First-principles data

Compound & Symmetry & System & Functional & Remark & Result \\
\hline
Co₁₀NdSi₂ & P4/nmm & - & PBE & - & heat of formation -0.24 eV atom⁻¹ \\
ZnCd₂Te₃ & Imm2 & - & bond-order (force field) & without LO-TO splitting & highest-frequency Γ mode without LO–TO splitting 233 cm⁻¹ \\
Sn3SiO8 & Immm & Imm2 order & PBEsol & - & unit-cell parameter a 6.157 Å; cell length b 6.564 Å; c-axis length 6.552 Å; density ρ 6.424 g cm⁻³; average nearest-neighbor distance 1.906 Å \\
Mo₆WTa & Pm & (001) in-plane biaxial strain of +1%, no out-of-plane cell relaxation & AM05 & - & near-Fermi-level density of states (DOS, window half-width ≈ 0.2 eV) 0.543 states/eV per atom \\
SnCdAg₂O₄ & P4mm & - & rVV10 & - & density ρ 6.659 g cm⁻³; average nearest-neighbor distance 2.210 Å; unit-cell parameter a 4.268 Å; c-axis length 6.993 Å; average distance from the Ag site to its 4 nearest neighbors 2.186 Å \\
TaSi₃C₄ & P3m1 & - & vdW-DF2 & doubtful: it includes the strain energy of another functional's geometry & heat of formation -0.10 eV atom⁻¹ \\
CoY₂SrO₅ & Immm & ↑↓↑↓ spin stacking of (001) planes & HSE06 & - & maximum atom-resolved spin moment 2.439 μB \\
Ti₂ZrHfO₈ & C222 & +1.6% [001] uniaxial strain & PBEsol & - & average volume per atom 12.7 Å³/atom \\